We ran r²SCAN+rVV10 on the reaction Ge2H6 → GeH2(GeH3)* + H* on a-HfO2 slab with 6.7 surface OH per nm² (supercell area of 1.19 nm²) (remark: one patch of a glass that a learned potential made; other bonds change too) and found that its Bader atomic charge of the Hf atom taking part in the reaction, at the transition state is 2.64 e, its Bader atomic charge of the O atom taking part in the reaction, at the transition state is -1.30 e, its Bader atomic charge of the Ge atom taking part in the reaction, at the transition state is 1.24 e and its Bader atomic charge of the H atom taking part in the reaction, at the transition state is -0.57 e.